Q: What does r²SCAN+rVV10 give for Ba2PtZn (space group R3m)?
A: The E<sub>exf</sub> per unit area is 35.4 meV/Å^2, the exfoliation energy E<sub>exf</sub> is 156 meV per atom, the monolayer density of states at the Fermi level is 1.00 per eV per atom, the monolayer work function is 2.61 eV and the layer thickness between outermost atomic planes is 4.11 Å.

Task: estimate the r²SCAN+rVV10 result for NbS<sub>2</sub> (space group P-3m1, no. 164).
Answer: E<sub>exf</sub> per unit area 24.0 meV/Å^2, exfoliation energy E<sub>exf</sub> 79 meV per atom, monolayer density of states at the Fermi level 0.63 per eV per atom, monolayer work function 5.45 eV and layer thickness between outermost atomic planes 3.06 Å

Task: estimate the r²SCAN+rVV10 result for VP2Se6 (space group R3).
Answer: E<sub>exf</sub> per unit area 17.4 meV/Å^2, exfoliation energy E<sub>exf</sub> 65 meV per atom, monolayer work function 5.71 eV and net magnetic moment of the monolayer 1 μB per formula unit

Q: What does r²SCAN+rVV10 give for Sc4C2F3 (space group P-3m1)?
A: The E<sub>exf</sub> per unit area is 18.8 meV/Å^2, the exfoliation energy E<sub>exf</sub> is 19 meV per atom, the exfoliation energy for a more favorable stacking order is 29.1 meV/Å^2, the monolayer density of states at the Fermi level is 0.30 per eV per atom and the monolayer work function is 3.68 eV.